{"compound": "ScFeCo4Ga2", "space_group": "I41/amd", "method": "PBEsol", "atomic volume [Å³ per atom]": 12}
{"compound": "zinc selenide Zn11Se10", "space_group": "P-4m2, #115", "method": "r2SCAN+rVV10", "heat of formation [eV per atom]": -0.7}
{"compound": "CuMgInTe3", "space_group": "Cm", "method": "r2SCAN+rVV10", "magnetic moment [μB/atom]": 0.0}
{"compound": "Ag2HgGeSe3S", "space_group": "Cm, #8", "method": "a fit to the RPA's screening (on r2SCAN's bands)", "screening wavenumber [Å⁻¹]": 1.21}
{"compound": "nickel(II) dichromate (NiCr2O7)", "space_group": "P2_1/c, #14", "method": "r2SCAN+U", "atomic volume [Å³ per atom]": 15}
{"compound": "CoGe", "space_group": "P63/mcm", "method": "r2SCAN", "magnetic moment [μB/atom]": 0.0}
{"compound": "Er15Ga2Si14", "space_group": "Imm2", "method": "r2SCAN+rVV10", "bulk elastic modulus [GPa]": 100}
{"compound": "potassium copper indium selenide K4CuIn5Se10", "space_group": "Cc, #9", "method": "r2SCAN+rVV10, at 0 K, by one route", "spontaneous polarization [μC/cm²]": 3.8}
{"compound": "Pd3TeO6", "space_group": "C2/m, #12", "method": "r2SCAN", "atomic volume [Å³ per atom]": 13}
{"compound": "Pd-Zn compound Pd6Zn5", "space_group": "I4/mmm, #139", "method": "r2SCAN", "bulk elastic modulus [GPa]": 162}
{"compound": "Ni-Be-Ga compound Ni2BeGa", "space_group": "P4/mmm, #123", "system": "spin-orbit: if heavy", "method": "r2SCAN", "r2SCAN resistivity of a square wire of width 8 nm at room temperature, including any spin-orbit correction [μΩ cm]": 15.7}
{"compound": "LiAlSiS4", "space_group": "P-42c, #112", "method": "HSE06", "calculated Eg (direct) [eV]": 4.06}
{"compound": "HgGeS", "space_group": "Cmc2_1, #36", "method": "r2SCAN+rVV10", "heat of formation [eV per atom]": -0.1}
{"compound": "Na2Zn4W4SiO16F6", "space_group": "P-1", "method": "r2SCANh", "calculated Eg (direct) [eV]": 4.48, "calculated E_gap with SO coupling [eV]": 4.34, "crystallographic density Dx [g/cm^3]": 6.38, "decomposition energy (negative if stable) [meV atom⁻¹]": 34}
{"compound": "Cs2Nd2(SeO3)(TeO3)I4", "space_group": "P1, #1", "method": "HSE06", "atomic volume [Å³ per atom]": 29}
{"compound": "titanium nickel aluminum silicide Ti2NiAl4Si", "space_group": "Pmmm, #47", "method": "PBEsol", "crystallographic density Dx [g/cm^3]": 4.25, "decomposition energy (negative if stable) [meV atom⁻¹]": 98, "total density of states (TDOS) at EF [per eV per atom]": 0.39}
{"compound": "fluorite-type PtAl2", "space_group": "Fm-3m", "measured": "density 7.963 g/cm³ (X-ray)", "method": "r2SCAN", "crystallographic density Dx [g/cm^3]": 8.06, "decomposition energy (negative if stable) [meV atom⁻¹]": -31, "energy of cohesion [eV per atom]": 5.26, "total density of states (TDOS) at EF [per eV per atom]": 0.38}
{"compound": "Rb2Sn5As6", "space_group": "I-43m", "method": "r2SCAN+rVV10", "atomic volume [Å³ per atom]": 33}
{"compound": "BaOsIrB2", "space_group": "Cccm", "method": "r2SCAN", "atomic volume [Å³ per atom]": 18}
{"compound": "Ni(ClO3)2", "space_group": "Pa-3", "method": "r2SCAN+U", "magnetic moment [μB/atom]": 0.0}
{"compound": "(BF3)(CF4)2(ClO2F)", "space_group": "P1", "system": "(102) surface", "method": "r2SCAN+rVV10", "γ_surf [J/m²]": 0.1}
{"compound": "manganese iron silicide Mn5Fe3Si16", "space_group": "P4/mmm, #123", "method": "r2SCAN", "remark": "the magnetic order is undecided", "maximum on-site magnetic moment [Bohr magnetons]": 1.31, "saturation magnetisation μ_0M_s [T]": 0.09, "absolute DOS spin polarization at EF [%]": 28, "E(lowest non-FM order) − E(FM) [meV per magnetic atom]": -7}
{"compound": "yttrium indium nitride Y4InN3", "space_group": "P6_3/mmc, #194", "method": "r2SCAN", "bulk elastic modulus [GPa]": 118}
{"compound": "thorium tin boride Th5Sn3B", "space_group": "P6_3/mcm, #193", "method": "PBEsol", "crystallographic density Dx [g/cm^3]": 10.42, "decomposition energy (negative if stable) [meV atom⁻¹]": 17, "total density of states (TDOS) at EF [per eV per atom]": 0.89}